DFT results

Calculations on AlSb0.1875As0.8125/Al0.25Ga0.75As0.5625Sb0.4375, strained to GaAs (001) with HSE06 with spin–orbit coupling yield a conduction band offset ΔEc (positive if lower in the first layer) of 0.271 eV, a valence band offset ΔEv (positive if lower in the second layer) of -0.679 eV, a theoretical energy gap of the first layer of 1.54 eV and a theoretical energy gap of the second layer of 1.13 eV.

Calculations on SrHf0.25Sn0.75O3/Sr0.5Ca0.5ZrO3 on Sr0.5Ca0.5ZrO3(001) with a dielectric-dependent hybrid with spin–orbit coupling (remark: this method failed a lab check: barrier for electrons) yield a conduction band offset ΔEc (positive if lower in the first layer) of 0.819 eV.

Calculations on AlAs/GaP0.1875As0.8125, strained to GaAs (001) with HSE06 with spin–orbit coupling yield a conduction band offset ΔEc (positive if lower in the first layer) of 0.0130 eV, a valence band offset ΔEv (positive if lower in the second layer) of -0.525 eV, a theoretical energy gap of the first layer of 1.97 eV and a theoretical energy gap of the second layer of 1.46 eV.

With HSE06 with spin–orbit coupling, we obtain for Ga0.5625Al0.4375As/Al0.75Ga0.25As0.875P0.125, strained to GaAs (110) a conduction band offset ΔEc (positive if lower in the first layer) of -0.178 eV, a valence band offset ΔEv (positive if lower in the second layer) of 0.232 eV, a theoretical energy gap of the first layer of 1.92 eV and a theoretical energy gap of the second layer of 1.98 eV.

With HSE06 with spin–orbit coupling, we obtain for Al0.5In0.5As/Al0.6875Ga0.3125As0.5625Sb0.4375, strained to InP (001) a conduction band offset ΔEc (positive if lower in the first layer) of 0.462 eV, a valence band offset ΔEv (positive if lower in the second layer) of -0.365 eV, a theoretical energy gap of the first layer of 1.43 eV and a theoretical energy gap of the second layer of 1.53 eV.

With HSE06 with spin–orbit coupling, we obtain for GaSb/In0.625Ga0.375As0.625Sb0.375, strained to GaSb (001) a conduction band offset ΔEc (positive if lower in the first layer) of -0.641 eV, a valence band offset ΔEv (positive if lower in the second layer) of 0.277 eV, a theoretical energy gap of the first layer of 0.589 eV and a theoretical energy gap of the second layer of 0.225 eV.

Calculations on Mg0.6875Cd0.3125Se/Mg0.3125Hg0.6875S, strained to MgS0.3125Se0.6875 (001) with HSE06 with spin–orbit coupling yield a conduction band offset ΔEc (positive if lower in the first layer) of -1.18 eV, a valence band offset ΔEv (positive if lower in the second layer) of -0.181 eV, a theoretical energy gap of the first layer of 2.69 eV and a theoretical energy gap of the second layer of 1.33 eV.

With a dielectric-dependent hybrid with spin–orbit coupling, we obtain for β-In0.5Al0.5GaO3/β-Ga1.5In0.5O3, strained to β-Al0.25In0.5Ga1.25O3 (010) a conduction band offset ΔEc (positive if lower in the first layer) of -0.372 eV, a theoretical energy gap of the first layer of 4.66 eV and a theoretical energy gap of the second layer of 4.42 eV.